| formula | space group | case | theory | remark | result |
|---|---|---|---|---|---|
| tetragonal MgGa2SiAs4 | I-42m | (110) face, outermost layer As, subsurface 2 Ga, from the bulk band edges | r2SCAN meta-GGA | - | E_vac − E_VBM 5.44 eV |
| Ni9O10 | P-1 | (1-10) surface, ending in O over Ni, O, Ni and O, from the bulk band edges | r²SCAN+U | - | E_vac − E_VBM 5.53 eV |
| AlGaAg2O4 | #164 | Ag-site Dy | HSE06 hybrid DFT | further charges may be stable; 4f levels left out | (2+/+) double donor level above the valence band 1.92 eV; (2+/+) double donor level below the conduction band 0.51 eV; (+/0) donor level above the valence band 2.41 eV; (+/0) donor level below the conduction band 0.01 eV |
| β-Sr2SiO4 | P21/c | native O interstitial (O_i) | r²SCAN with HSE06 band edges | further charges may be stable | zero-phonon energy for electron capture at a centre of charge -1 3.39 eV; Franck–Condon relaxation energy on electron trapping by the -1 charge state 2.07 eV; average phonon energy for electron capture in charge state -1 72 meV; lower-bound estimate of the Huang–Rhys parameter S for electron trapping in charge state -1 28.8; classical nonradiative multiphonon (NMP) barrier for electron capture in charge state -1 0.21 eV; emission maximum assuming radiative electron capture by a center of charge -1 1.33 eV |
| tetragonal ordered In0.5Al0.5Sb | P-4m2 | Sb-on-Al antisite (Sb_Al) | r²SCAN+rVV10 with HSE06 band edges | - | (2+/+) double donor level above the valence band 0.21 eV; (2+/+) double donor level below the conduction band 1.05 eV; (+/0) donor level above the valence band 0.62 eV; (+/0) donor level below the conduction band 0.64 eV |
| MgO | - | Li–N defect pair (Li_Mg–N_O) | PBE0 | - | binding energy of the complex for (Li_Mg-N_O)^{3+} from Li_Mg^{0} + N_O^{3+} (positive = bound) 3.59 eV; binding energy of the complex for (Li_Mg-N_O)^{0} from Li_Mg^{-} + N_O^{+} (positive = bound) 0.80 eV; binding energy of the complex for (Li_Mg-N_O)^{-} from Li_Mg^{-} + N_O^{0} (positive = bound) 0.16 eV; binding energy of the complex for (Li_Mg-N_O)^{2-} from Li_Mg^{-} + N_O^{-} (positive = bound) -0.78 eV |
| CuMgVO4 | Cmcm | V vacancy | r²SCAN with HSE06 band edges | further charges may be stable | number of unpaired spins in charge state -1 4; number of unpaired spins in charge state -2 3; number of unpaired spins in charge state -3 2 |
| monoclinic ordered ZnSiAs0.5P1.5 | C2 | (001) face, outermost layer half a layer of As, subsurface Zn, from the bulk band edges | r2SCAN meta-GGA | - | CBM depth below vacuum 3.53 eV |